According to DFT-r2SCAN, an O atom (bonded to 3 In and 1 Zn; 3.24 Å from the defect) at an O vacancy holding one H (charge +1; as H on metal; the missing O was bonded to 4 In; nearest metals In at 2.1 Å, In at 2.2 Å, In at 2.4 Å, In at 2.8 Å and Zn at 3.7 Å) in amorphous indium zinc oxide with an atomic In:Zn ratio of 2:1 (remark: not checked against measurements; a learned potential made the glass; the structure isn't a minimum in HSE06; without the cell's charged background, about 0.2 eV higher per unit of positive charge; with the core hole its sign may differ) has an O 1s binding energy shift without final-state effects, relative to the O average in the defect-free film of -0.30 eV and an initial-state ΔBE(O 1s) vs. the same atom without the defect of 0.08 eV.
According to DFT-r2SCAN, an O atom (bonded to 4 Ga; 3.01 Å from the defect) at interstitial H (charge +1; as a hydroxyl; nearest metals Ga at 2.5 Å, Ga at 2.5 Å, Ga at 2.6 Å, Ga at 2.8 Å and Ga at 2.8 Å) in am-Ga₂O₃ (remark: not checked against measurements; a learned potential made the glass; without the cell's charged background, about 0.2 eV higher per unit of positive charge; with the core hole its sign may differ) has an O 1s binding energy shift without final-state effects, relative to the O average in the defect-free film of 0.52 eV and an initial-state ΔBE(O 1s) vs. the same atom without the defect of 0.04 eV.
According to DFT-r2SCAN, an O atom (bonded to 4 In; to 3 In without the defect; 3.98 Å from the defect) at an O vacancy holding one H (charge -1; as H on metal; the missing O was bonded to 3 In and 1 Zn; nearest metals In at 1.6 Å, In at 2.0 Å, Zn at 2.1 Å, In at 2.7 Å and In at 3.4 Å) in amorphous indium gallium zinc oxide with an atomic ratio of In:Ga:Zn = 5:1:3 (remark: not checked against measurements; a learned potential made the glass; it may ionize in a larger cell; metals trap two of the electrons, and in HSE06 such forms are almost never as stable as charge +1; without the cell's charged background, about 0.2 eV higher per unit of positive charge; with the core hole its sign may differ) has an O 1s binding energy shift without final-state effects, relative to the O average in the defect-free film of 0.12 eV and an initial-state ΔBE(O 1s) vs. the same atom without the defect of 0.13 eV.
At the DFT-r2SCAN level, an O atom (bonded to 3 Ga; 3.85 Å from the defect) at interstitial H (charge -1; as a hydroxyl; nearest metals Ga at 2.3 Å, Ga at 2.7 Å, Ga at 2.7 Å, Ga at 2.7 Å and In at 2.8 Å) in amorphous indium gallium oxide with an atomic In:Ga ratio of 1:5 (remark: not checked against measurements; a learned potential made the glass; metals trap two of the electrons, and in HSE06 such forms are almost never as stable as charge +1; includes a lasting rearrangement of the glass; without the cell's charged background, about 0.2 eV higher per unit of positive charge; with the core hole its sign may differ) shows an O 1s binding energy shift without final-state effects, relative to the O average in the defect-free film of -0.33 eV and an initial-state ΔBE(O 1s) vs. the same atom without the defect of 0.00 eV.
According to DFT-r2SCAN, an O atom (bonded to 1 In, 2 Ga and 1 Zn; 3.80 Å from the defect) at interstitial H (charge +1; as a hydroxyl; nearest metals Ga at 2.4 Å, Ga at 2.5 Å, Ga at 2.5 Å, Zn at 2.6 Å and In at 3.1 Å) in amorphous In-Ga-Zn oxide (In:Ga:Zn = 1:3:2) (remark: not checked against measurements; a learned potential made the glass; without the cell's charged background, about 0.2 eV higher per unit of positive charge; with the core hole its sign may differ) has an O 1s binding energy shift without final-state effects, relative to the O average in the defect-free film of 0.57 eV and an initial-state ΔBE(O 1s) vs. the same atom without the defect of 0.18 eV.
At the DFT-r2SCAN level, an O atom (neighbours In at 1.99 Å (which has 4 O), In at 2.08 Å (6 O), In at 2.11 Å (4 O); 3.26 Å from the defect) at an O vacancy with one H 3.2 Å away (charge -1; as H on metal; the missing O was bonded to 4 In; the metals nearest to the vacant site are In at 1.8 Å, In at 1.8 Å, In at 2.4 Å, In at 3.8 Å and In at 3.8 Å) in amorphous indium gallium oxide with an atomic In:Ga ratio of 3:1 (remark: not checked against measurements; a learned potential made the glass; metals trap two of the electrons, and in HSE06 such forms are almost never as stable as charge +1; without the cell's charged background, about 0.2 eV higher per unit of positive charge; with the core hole its sign may differ) shows an O 1s binding energy shift without final-state effects, relative to the O average in the defect-free film of -0.73 eV and an initial-state ΔBE(O 1s) vs. the same atom without the defect of -1.09 eV.
At the DFT-r2SCAN level, an O atom (neighbours Ga at 1.89 Å (which has 3 O), Ga at 1.89 Å (4 O), Zn at 1.95 Å (4 O); 3.06 Å from the defect) at an O vacancy (charge 0; the missing O was bonded to 3 Ga; nearest metals Ga at 1.3 Å, Ga at 1.8 Å, Ga at 2.9 Å, Zn at 3.4 Å and Ga at 3.5 Å) in amorphous Ga-Zn oxide (Ga:Zn = 2:1) (remark: not checked against measurements; a learned potential made the glass; includes a lasting rearrangement of the glass; with the core hole its sign may differ) shows an O 1s binding energy shift without final-state effects, relative to the O average in the defect-free film of -0.31 eV and an initial-state ΔBE(O 1s) vs. the same atom without the defect of -0.64 eV.
At the DFT-r2SCAN level, an O atom (bonded to 1 In and 3 Zn; 3.06 Å from the defect) at an O vacancy with one H 4.1 Å away (charge -1; as H on metal; the missing O was bonded to 1 In and 3 Zn; the metals nearest to the vacant site are In at 1.4 Å, Zn at 1.8 Å, Zn at 2.1 Å, Zn at 2.7 Å and Zn at 3.3 Å) in amorphous In-Zn oxide (In:Zn = 1:3) (remark: not checked against measurements; a learned potential made the glass; it may ionize in a larger cell; metals trap two of the electrons, and in HSE06 such forms are almost never as stable as charge +1; without the cell's charged background, about 0.2 eV higher per unit of positive charge; with the core hole its sign may differ) shows an O 1s binding energy shift without final-state effects, relative to the O average in the defect-free film of 0.41 eV and an initial-state ΔBE(O 1s) vs. the same atom without the defect of -0.03 eV.
At the DFT-r2SCAN level, an O atom (bonded to 2 In and 2 Zn; 2.83 Å from the defect) at interstitial H (charge +1; as a hydroxyl; nearest metals Zn at 2.3 Å, Zn at 2.5 Å, In at 2.7 Å, In at 2.7 Å and In at 2.7 Å) in amorphous indium zinc oxide with an atomic In:Zn ratio of 1:2 (remark: not checked against measurements; a learned potential made the glass; without the cell's charged background, about 0.2 eV higher per unit of positive charge; with the core hole its sign may differ) shows an O 1s binding energy shift without final-state effects, relative to the O average in the defect-free film of 0.01 eV and an initial-state ΔBE(O 1s) vs. the same atom without the defect of 0.07 eV.
At the DFT-r2SCAN level, an O atom (bonded to 1 Ga and 2 Zn; 3.22 Å from the defect) at an O vacancy (charge +2; the missing O was bonded to 2 Ga and 1 Zn; nearest metals Ga at 1.8 Å, Zn at 2.5 Å, Ga at 2.6 Å, Ga at 2.7 Å and Ga at 3.4 Å) in amorphous gallium zinc oxide with an atomic Ga:Zn ratio of 1:1 (remark: not checked against measurements; a learned potential made the glass; includes a lasting rearrangement of the glass; without the cell's charged background, about 0.2 eV higher per unit of positive charge; with the core hole its sign may differ) shows an O 1s binding energy shift without final-state effects, relative to the O average in the defect-free film of 0.14 eV and an initial-state ΔBE(O 1s) vs. the same atom without the defect of 0.16 eV.
According to DFT-r2SCAN, an O atom (bonded to 1 Ga and 3 Zn; 2.91 Å from the defect) at an O vacancy with one H 2.1 Å away (charge -1; as H on metal; the missing O was bonded to 2 Ga and 1 Zn; the metals nearest to the vacant site are Ga at 1.4 Å, Ga at 1.4 Å, Zn at 2.1 Å, In at 3.1 Å and Zn at 3.1 Å) in amorphous indium gallium zinc oxide with an atomic ratio of In:Ga:Zn = 1:1:2 (remark: not checked against measurements; a learned potential made the glass; metals trap two of the electrons, and in HSE06 such forms are almost never as stable as charge +1; without the cell's charged background, about 0.2 eV higher per unit of positive charge; with the core hole its sign may differ) has an O 1s binding energy shift without final-state effects, relative to the O average in the defect-free film of 0.24 eV and an initial-state ΔBE(O 1s) vs. the same atom without the defect of 0.33 eV.
At the DFT-r2SCAN level, an O atom (bonded to 4 Zn; to 5 Zn without the defect; 2.56 Å from the defect) at an O vacancy (charge 0; the missing O was bonded to 1 Ga and 2 Zn; nearest metals Zn at 1.6 Å, Zn at 1.6 Å, Ga at 2.4 Å, Zn at 2.7 Å and Zn at 2.8 Å) in amorphous Ga-Zn oxide (Ga:Zn = 1:5) (remark: not checked against measurements; a learned potential made the glass; with the core hole its sign may differ) shows an O 1s binding energy shift without final-state effects, relative to the O average in the defect-free film of 0.20 eV and an initial-state ΔBE(O 1s) vs. the same atom without the defect of 0.02 eV.
According to DFT-r2SCAN, an O atom (bonded to 4 In; 3.54 Å from the defect) at interstitial H (charge -1; as H on metal; nearest metals In at 1.8 Å, In at 2.0 Å, In at 2.1 Å, Ga at 3.2 Å and In at 3.5 Å) in amorphous In-Ga oxide (In:Ga = 2:1) (remark: not checked against measurements; a learned potential made the glass; usually not the lowest form at this charge; without the cell's charged background, about 0.2 eV higher per unit of positive charge; with the core hole its sign may differ) has an O 1s binding energy shift without final-state effects, relative to the O average in the defect-free film of -0.08 eV and an initial-state ΔBE(O 1s) vs. the same atom without the defect of -0.04 eV.
At the DFT-r2SCAN level, an O atom (bonded to 3 In and 1 Ga; 3.26 Å from the defect) at an O vacancy holding two H (charge +2; as one H on metal and a hydroxyl; the missing O was bonded to 2 In and 1 Ga; nearest metals Ga at 1.9 Å, In at 2.3 Å, In at 2.4 Å, In at 3.4 Å and Ga at 3.5 Å) in amorphous indium gallium oxide with an atomic In:Ga ratio of 1:2 (remark: not checked against measurements; a learned potential made the glass; includes a lasting rearrangement of the glass; without the cell's charged background, about 0.2 eV higher per unit of positive charge; with the core hole its sign may differ) shows an O 1s binding energy shift without final-state effects, relative to the O average in the defect-free film of 0.22 eV and an initial-state ΔBE(O 1s) vs. the same atom without the defect of 0.00 eV.
At the DFT-r2SCAN level, an O atom (bonded to 2 In and 2 Zn; to 3 In and 1 Zn without the defect; 3.51 Å from the defect) at interstitial H (charge -1; as a hydroxyl; nearest metals Zn at 2.5 Å, Zn at 2.6 Å, In at 2.8 Å, Ga at 3.0 Å and In at 3.2 Å) in amorphous indium gallium zinc oxide with an atomic ratio of In:Ga:Zn = 2:1:3 (remark: not checked against measurements; a learned potential made the glass; it may ionize in a larger cell; metals trap two of the electrons, and in HSE06 such forms are almost never as stable as charge +1; includes a lasting rearrangement of the glass; without the cell's charged background, about 0.2 eV higher per unit of positive charge; with the core hole its sign may differ) shows an O 1s binding energy shift without final-state effects, relative to the O average in the defect-free film of -0.56 eV and an initial-state ΔBE(O 1s) vs. the same atom without the defect of -0.20 eV.
At the DFT-r2SCAN level, an O atom (bonded to 2 Ga and 1 Zn; 2.50 Å from the defect) at an O vacancy holding one H (charge -1; as H on metal; the missing O was bonded to 2 Ga and 1 Zn; nearest metals Ga at 1.5 Å, Ga at 1.5 Å, Zn at 2.1 Å, Zn at 3.5 Å and Zn at 3.6 Å) in amorphous indium gallium zinc oxide with an atomic ratio of In:Ga:Zn = 1:4:1 (remark: not checked against measurements; a learned potential made the glass; metals trap two of the electrons, and in HSE06 such forms are almost never as stable as charge +1; without the cell's charged background, about 0.2 eV higher per unit of positive charge; with the core hole its sign may differ) shows an O 1s binding energy shift without final-state effects, relative to the O average in the defect-free film of -0.29 eV and an initial-state ΔBE(O 1s) vs. the same atom without the defect of -0.37 eV.